Calculated properties

the Sc3PN(210) surface (space group Pnma, no. 62) was studied in DFT (r2SCAN), where its work function φ equals 2.9 eV.
Within DFT (r2SCAN), ScRh2Si (space group Cmcm, no. 63) is found to have a mean atomic volume of 15 Å3/atom.